Computed values

Crystal, Space group, Method, Result
VCu, P4/nmm, r²SCAN, net spin moment 0.00 μB per atom
TiTaSi4, Amm2, r²SCAN, shear modulus G 99 GPa; elastic modulus 243 GPa